{"compound": "SiH₃SiH₂ adsorbate on Mo(110)", "method": "rev-vdW-DF2", "shortest Si–Mo bond length between adsorbate and surface [angstrom]": 2.52, "shortest H–Mo bond length between adsorbate and surface [angstrom]": 1.86, "largest Si-H bond length inside the adsorbate [angstrom]": 1.73, "d(Si–Si) in the adsorbate [angstrom]": 2.35}
{"compound": "SiBrI2 adsorbed on Si-terminated Mo3Si(110)", "method": "rev-vdW-DF2", "shortest Si–Mo bond length between adsorbate and surface [angstrom]": 2.47, "shortest I–Mo bond length between adsorbate and surface [angstrom]": 2.96, "Br–Si bond length in the adsorbate [angstrom]": 2.27, "Si–I bond length in the adsorbate [angstrom]": 2.68}
{"compound": "cyclo[CH(SiCl)CHCHCHCH] adsorbed on Si-terminated hexagonal MoSi2(10-11)", "method": "rev-vdW-DF2", "shortest Si–Mo bond length between adsorbate and surface [angstrom]": 2.45, "shortest bond between an Si atom of the adsorbate and an Si atom of the surface [angstrom]": 2.46, "shortest C–Si bond length between adsorbate and surface [angstrom]": 1.94, "Cl–Si bond length in the adsorbate [angstrom]": 2.12, "Si–C bond length in the adsorbate [angstrom]": 1.94, "longest C-C bond length in the adsorbate [angstrom]": 1.56}